Calculated properties

| Compound | Space group | Case | Theory | Remark | Result | experimental value |
|---|---|---|---|---|---|---|
| Ti$_3$TaN$_4$ | #221 | - | PBEsol + SOC | - | Drude plasma energy 8.5 eV; rms electron speed at E$_F$ 0.80 ×10⁶ m/s; Allen–Dynes logarithmically averaged phonon energy 27 meV; ħω̄_2 36 meV; electron-phonon coupling constant λ times mean square phonon energy 1300 meV²; phonon energy at which the cumulative electron-phonon coupling λ(ω) reaches half its total 24 meV | - |
| beta-silicon nitride | - | - | r2SCAN | - | mean polar LO phonon energy 122 meV | - |
| Cd2SeS | I-42d | - | r2SCAN + SOC | - | undoped conductivity σ divided by scattering time τ at 900 K 0.0029 ×10¹⁸ per Ω m s | - |
| Ba2SrCaTe4 | P2/m | electrons | r2SCAN + SOC | - | Seebeck coefficient (1e+18 cm⁻³ doping, 300 K) -483 μV/K; Seebeck coefficient (1e+19 cm⁻³ doping, 300 K) -289 μV/K; Seebeck coefficient (1e+20 cm⁻³ doping, 300 K) -120 μV/K; Seebeck coefficient (1e+21 cm⁻³ doping, 300 K) -31 μV/K | - |
| tetragonal La2NTeF | I-4m2 | - | r2SCAN | signs depend on the cell's orientation | piezoelectric coefficient d$_{15}$ 34.1 pC/N; piezoelectric coefficient d$_{31}$ -1.3 pC/N | - |
| YRuO3 | Pnma | - | r2SCAN | without LO-TO splitting | highest optical phonon frequency at Γ 629 cm^-1 | - |
| ordered Mg$_{0.5}$Hg$_{0.5}$Te | #122 | mobile holes (h⁺) | r2SCAN + SOC | - | Seebeck coefficient (1e+18 cm⁻³ doping, 900 K) 640 μV/K; Seebeck coefficient (1e+19 cm⁻³ doping, 900 K) 452 μV/K; Seebeck coefficient (1e+20 cm⁻³ doping, 900 K) 260 μV/K; Seebeck coefficient (1e+21 cm⁻³ doping, 900 K) 105 μV/K | - |
| CdS | P63mc | - | r2SCAN and r2SCAN+rVV10 | - | ordinary refractive index 2.330; refractive index for polarisation parallel to the c-axis 2.336 | CdS (hexagonal (6mm), P63mc): refractive index = 2.493 (at 600 nm, in the basal plane); CdS (hexagonal, P63mc): refractive index = 2.525 (single crystal, at 589 nm, along c, 298 K) |
| HfGeO$_4$ (hafnium germanate) | #141 | mobile holes (h⁺) | r2SCAN + SOC | - | Seebeck coefficient (1e+18 cm⁻³ doping, 300 K) 702 μV/K; Seebeck coefficient (1e+19 cm⁻³ doping, 300 K) 505 μV/K; Seebeck coefficient (1e+20 cm⁻³ doping, 300 K) 312 μV/K; Seebeck coefficient (1e+21 cm⁻³ doping, 300 K) 151 μV/K | - |
| NaTa$_3$O$_8$ | #72 | - | r2SCAN | - | root mean square displacement (RMSD) of Na along the crystallographic a axis at 298 K 0.156 Å; b-axis RMS displacement of Na at 298 K 0.122 Å; root-mean-square displacement of sodium along the c axis at 298 K 0.126 Å; root mean square displacement (RMSD) of Ta along the crystallographic a axis at 298 K 0.056 Å; b-axis RMS displacement of Ta at 298 K 0.060 Å; root-mean-square displacement of tantalum along the c axis at 298 K 0.057 Å | - |
| Ba$_2$Y$_2$CuPtO$_8$ | #62 | - | r2SCAN | - | root-mean-square displacement of Ba along one axis at 298 K 0.083 Å; root-mean-square displacement of Y along one axis at 298 K 0.062 Å; root-mean-square displacement of Cu along one axis at 298 K 0.069 Å; root-mean-square displacement of Pt along one axis at 298 K 0.054 Å; root-mean-square displacement of O along one axis at 298 K 0.086 Å | - |
| Ba$_2$CaSeO$_6$ | #225 | - | r2SCAN | - | E$_{hull}$ 0.0 meV per atom; E$_{coh}$ 4.95 eV/atom; theoretical density 5.89 g/cm^3 | - |